Calculated properties

At the DFT-HSE06 level, a Si atom (bonded to 3 O at 1.61 to 1.64 Å and 1 Si at 2.43 Å; 1.3 Å from the defect's centre; 0.6 Å into the amorphous SiO2 from the interface) at an O vacancy (charge 0; 0.2 Å into the amorphous SiO2 from the interface) in a stack of SiO2-covered Si(110) (remark: one small model of the interface) shows a net charge on Si from ground-state IAO population analysis of 1.47 e.